HSE06-D3(BJ)//r2SCAN+rVV10 gives the reaction Si-H* + HfCl4 → Si-HfCl3* + HCl (ligand exchange on a hydrogen-ended surface) on Si(100)-(2×1), with one H on each dimer atom (1.18 nm² cell) (remark: not checked against measurements) an adsorption energy before reaction (negative if bound) of -0.69 eV, a net reaction energy including product desorption, from separated reactants to separated products of 1.11 eV, a reaction energy from separated reactants to adsorbed products, before desorption of 0.72 eV and a desorption energy of the gaseous product of 0.40 eV.

RPBE//r2SCAN+rVV10 gives the reaction O-MoCl3(OH)* + H2O → O-MoCl2(OH)2* + HCl (co-reactant's ligand exchange; following O-H* + MoCl5 → O-MoCl4* + HCl and then O-MoCl4* + H2O → O-MoCl3(OH)* + HCl; the grafted Mo is bonded to one O of the surface) on α-cristobalite SiO2(101) with 4.9 single silanols per nm² (1.63 nm² cell) (remark: not checked against measurements) an adsorption energy before reaction (negative if bound) of -0.48 eV, a net reaction energy including product desorption, from separated reactants to separated products of 0.11 eV, an energy of the separated products relative to the separated reactants, at the best site found of 0.09 eV, a reaction energy from separated reactants to adsorbed products, before desorption of -0.03 eV and a desorption energy of the gaseous product of 0.14 eV.